{"formula": "an isolated pair of neutral Mn and Ga atoms", "case": "lowest electronic state found, relative to the separate atoms", "xc": "scalar-relativistic ωB97M-V", "remark": "not checked against measurements", "E_int at R = 0.6 Å [eV]": 664.1, "E_int at R = 0.7 Å [eV]": 390.6, "E_int at R = 0.8 Å [eV]": 242.2, "E_int at R = 0.9 Å [eV]": 151.8, "E_int at R = 1 Å [eV]": 95.68, "E_int at R = 1.1 Å [eV]": 61.42}
{"formula": "amorphous InGaZnO4 (a-InGaZnO4)", "case": "In atom (bonded to 5 O; 2.49 Å from the defect) at an O vacancy holding two H (charge 0; as two H on metals; the missing O was bonded to 1 Ga and 3 Zn; nearest metals Zn at 1.7 Å, Zn at 1.9 Å, Zn at 2.5 Å, Ga at 3.1 Å and In at 3.4 Å)", "xc": "HSE06 on r2SCAN geometries", "remark": "such values missed their lab check, which had only other elements; a learned potential made the glass", "C_Q(¹¹⁵In) [MHz]": 262}
{"formula": "ordered Ge0.25Si0.75", "sg": "P-4m2, No. 115", "case": "Ge-site H (H_Ge), chemically ordered alloy", "xc": "DD-RSH-CAM", "remark": "may be too deep; this method missed its lab check", "E(−/0) - E_VBM [eV]": 0.56, "E_CBM - E(−/0) [eV]": 0.33}
{"formula": "polar o-HfO2 co-doped on the cation sublattice with La (12.5%) and Nb (12.5%)", "case": "mechanically free, single Hf24La4Nb4O64 SQS, monodomain, long axis as 1, polarization as 3, sign of P taken from the fluorite reference", "xc": "DFT (PBEsol)", "remark": "not checked against measurements", "e33 [C/m2]": -3.31, "e31 [C/m2]": -3.19, "e32 [C/m2]": -1.66, "e15 [C/m2]": -0.36, "e24 [C/m2]": 0.89}